According to DFT-HSE06, Sc2CaK2Te5 in No. 160 has a calculated least direct gap of 1.34 eV and a calculated band gap with spin-orbit coupling of 0.65 eV.

According to DFT-r2SCAN, PdFeW2 in No. 123 has a net magnetic moment of 0.00 μB/atom.

According to r²SCAN+DMFT at 600 K with a fixed double counting, paramagnetic, AlMn4Ti4 in No. 156 has a paramagnet's gap by DMFT of 0.0 eV, a largest instantaneous local moment along one axis by DMFT of 2.21 μB and a paramagnet's largest lasting local moment along one axis by DMFT of 0.93 μB.

At the r²SCAN+U level, MnCo2O3 in No. 36 shows a volume of 12.4 Å³/atom.

According to r²SCAN+rVV10, CuTiO5Te in No. 14 has a volume of 12.6 Å³/atom.

At the a learned potential, on a structure that the potential relaxed and DFT didn't level, Ti3CrFe6Si2 in P3m1 shows a volume by a learned potential, on a structure that it relaxed and DFT didn't of 12.58 Å³ per atom, a formation energy by a learned potential, on a structure that it relaxed and DFT didn't of -0.342 eV per atom and an energy above rivals by a learned potential, on a structure that it relaxed and DFT didn't of 96 meV per atom.

According to DFT-r2SCAN, Bi3In3Na2 in No. 156 has a density of 6.44 g/cm³, an energy above competing phases of 17 meV/atom, a cohesive energy of 2.26 eV/atom and a states at Fermi level of 0.08 per eV per atom.

At the r²SCAN+rVV10 level, Ni11IrTa6Te12 in Cm shows a density of 9.60 g/cm³, an energy above competing phases of 22 meV/atom, a cohesive energy of 5.11 eV/atom and a states at Fermi level of 0.48 per eV per atom.

According to DFT-r2SCAN, BiTa7 in No. 200 has a volume of 18.8 Å³/atom.

At the r²SCAN+rVV10 level, HgBeSe2 in P3 shows a density of 6.74 g/cm³, an energy above competing phases of 56 meV/atom, a cohesive energy of 3.05 eV/atom and a states at Fermi level of 0.01 per eV per atom.

At the DFT-r2SCAN level, Ga2SrGeN4 in No. 4 shows a calculated least direct gap of 1.19 eV.

According to DFT-r2SCAN, Ru3Ca2O8 in No. 12 has a largest atomic moment of 1.18 μB, a magnetisation of 0.00 T and a lead of parallel spins over the best other order of -54 meV per magnetic atom.